DFT results

We ran HSE06 hybrid DFT on the (001) face of monoclinic Sr<sub>2</sub>Bi<sub>2</sub>O<sub>2</sub>Se<sub>3</sub> (space group C2/m) (terminated by a half layer of Se, with Bi beneath, from the bulk band edges) and found that its valence band maximum below the vacuum level is 4.92 eV.

When the point defect V<sub>Sb</sub> in tetragonal SrMgSbF (space group P4/nmm) is calculated with r2SCAN with HSE06 band edges, the unpaired electron number in the q = +2 state is 1, the unpaired electron number in the q = +1 state is 0.00 and the unpaired electron number in the q = 0 state is 1.

We ran r2SCAN+rVV10 with HSE06 band edges on the point defect V<sub>Mo</sub> in 2H-molybdenum diselenide and found that its emission bandwidth at 300 K for electron capture by a center of charge 0 is 0.20 eV.

We ran r2SCAN with HSE06 band edges on the point defect Al<sub>N</sub> in cubic aluminum nitride (AlN) (space group Fm-3m) (remark: further charges may be stable) and found that its unpaired electron number in the q = +4 state is 0.00, its unpaired electron number in the q = +3 state is 1, its unpaired electron number in the q = +1 state is 1, its unpaired electron number in the q = 0 state is 0.00, its unpaired electron number in the q = -1 state is 1 and its unpaired electron number in the q = -2 state is 0.00.